Compound  System  Method  Remark  ΔE of passivation with N₂ and O₂ molecular references at E_F = E_midgap(In₀.₅Ga₀.₅As), negative = exothermic [eV]
O vacancy with 2 N in place of 2 O beside it near the interface of Al2O3 on As-terminated In0.5Ga0.5As(001)  1.0 Å inside the amorphous Al₂O₃ layer from interface 1, the top As-terminated (001) In₀.₅Ga₀.₅As face  r2SCAN  one site in one model; includes a wider rearrangement of the stack; its depth differs with its charge; not checked against measurements  6.43